- SnGeSiO₆ (P2): DFT-PBE electron band mass 0.48 m₀
- HfZrSnS₆ (P3m1), biaxial ε∥ = +1%, (0001) plane: DFT (LDA) electron band mass 0.52 m₀
- GaB₃N₃P (Pmm2): PBE+D3(BJ) (remark: doubtful) electron band mass 0.61 m₀
- ZnGa2Se4 (I-4), on the lattice of CdGa2Se4: DFT-PBE electron band mass 0.13 m₀
- Sn₄Se₃Te (P4mm), lattice parameters set to Pb₄Se₃Te values: rev-vdW-DF2 (remark: doubtful: the gap is so narrow that the bands may be inverted) electron band mass 0.17 m₀
- NaLaTi₂O₆ (Amm2), lattice parameters set to NaLaHf₂O₆ values: DFT-r2SCAN electron band mass 2.17 m₀
- InSe, two-dimensional (2D) nanosheet: DFT-PBEsol electron band mass 0.31 m₀
- Cd₃SeTe₂ (Imm2), strained +2.4% in shear between [010] and [100]: DFT (LDA) electron band mass 0.05 m₀
- Ga₄TeSe₂S (P3m1): DFT-r2SCAN electron band mass 0.15 m₀
- SiGe (Cm): GFN1-xTB (tight binding) (remark: doubtful: the gap is so narrow that the bands may be inverted) electron band mass 0.28 m₀
- Zr2SSe3 (C2): DFT-PBE electron band mass 0.98 m₀
- CsBa2AsBr2 (P-6m2): DFT-r2SCAN electron band mass 0.35 m₀
- GaAlPSb (Pmm2): DFT-PBE (remark: doubtful: the gap is so narrow that the bands may be inverted) electron band mass 0.15 m₀
- Pb₅STe₄ (I4/mmm), biaxial ε∥ = +2%, (001) plane: DFT-r2SCAN electron band mass 0.24 m₀
- SnSi₅ (P2₁/m), biaxial ε∥ = +2%, (001) plane: DFT-PBEsol (remark: doubtful: the gap is so narrow that the bands may be inverted) electron band mass 0.31 m₀
- TiO₂ (P3₁21), +1% strain applied along the [112̄0] axis: DFT-r2SCAN electron band mass 1.21 m₀; vs experiment: unstrained TiO2 (anatase, I41/amd): electron mass 1 m_e (smallest effective mass, slightly oxygen-deficient)